Crystal & Symmetry & Case & Functional & Remark & Result \\
\hline
Sr3Tl2As4 & C2/m & - & PBEsol & - & density ρ 6.391 g/cm3; mean distance to the closest neighbouring atom 2.836 angstrom; lattice parameter a 13.97 angstrom; b-axis length 4.338 angstrom; unit-cell edge length c 10.00 angstrom; conventional unit cell angle β 123.6 degrees \\
CaPd₂PAs & I4mm & - & LDA (VWN) & - & calculated band gap 0.00 eV \\
CoGa2 & P4/mmm & +1% biaxial strain in the (110) plane & HSE06 & - & calculated band gap 0.00 eV \\
CaNi₃B & P4mm & cell parameters taken from CaPt₃B & r2SCAN+rVV10 & doubtful: a control may not isolate what it is meant to, or may not be quite as described & density of states N(E) averaged over approximately E_F ± 0.2 eV 0.592 states/eV per atom \\